Calculated properties

Q: What does r²SCAN give for Zr3Pt4Zn2 (space group C2/m)?
A: The ρλ product along the least favorable axis is 23.0 ×10⁻¹⁶ Ω m².

Task: estimate the r²SCAN result for Ni4PdPt5 (space group Pmmm).
Answer: ρλ product along the least favorable axis 9.79 ×10⁻¹⁶ Ω m² and transport spin polarization P_t 27 %

Task: estimate the r²SCAN result for Ru2TiIn (space group P4/mmm).
Answer: ρλ product along the least favorable axis 22.7 ×10⁻¹⁶ Ω m²

Q: What does r²SCAN give for Ca2Au3Ga4Al (space group P-4m2)?
A: The ρλ product along the least favorable axis is 17.4 ×10⁻¹⁶ Ω m².

Q: What does r²SCAN give for SrRuIrAs2 (space group I-4m2)?
A: The ρλ product along the least favorable axis is 32.5 ×10⁻¹⁶ Ω m².

Q: What does r²SCAN give for SrCu5Si2 (space group Immm)?
A: The ρλ product along the least favorable axis is 15.6 ×10⁻¹⁶ Ω m².

Q: What does r²SCAN give for BaZn9Al2 (space group I41/amd)?
A: The ρλ product along the least favorable axis is 20.7 ×10⁻¹⁶ Ω m².

Q: What does r²SCAN give for La2Co2Ga (space group Immm)?
A: The ρλ product along the least favorable axis is 30.7 ×10⁻¹⁶ Ω m².

Task: estimate the r²SCAN result for LaIrGa6 (space group P4/mmm).
Answer: ρλ product along the least favorable axis 21.9 ×10⁻¹⁶ Ω m²

Q: What does r²SCAN give for Ba2NiSn6 (space group P-3m1)?
A: The ρλ product along the least favorable axis is 28.2 ×10⁻¹⁶ Ω m².

Task: estimate the r²SCAN result for Sr2Au3 (space group R-3m).
Answer: ρλ product along the least favorable axis 23.4 ×10⁻¹⁶ Ω m²

Task: estimate the r²SCAN result for Pd8AlTe2 (space group C2/m).
Answer: ρλ product along the least favorable axis 23.9 ×10⁻¹⁶ Ω m²

Q: What does r²SCAN give for La2Fe5Si4 (space group Fmmm)?
A: The ρλ product along the least favorable axis is 58.1 ×10⁻¹⁶ Ω m² and the transport spin polarization P_t is 29 %.

Q: What does r²SCAN give for Ag6Al5 (space group P-1)?
A: The ρλ product along the least favorable axis is 17.8 ×10⁻¹⁶ Ω m².

Task: estimate the r²SCAN result for TaWIr2 (space group P4/mmm).
Answer: ρλ product along the least favorable axis 7.99 ×10⁻¹⁶ Ω m²

Q: What does r²SCAN give for LaNiZnGa2 (space group Imm2)?
A: The ρλ product along the least favorable axis is 16.5 ×10⁻¹⁶ Ω m².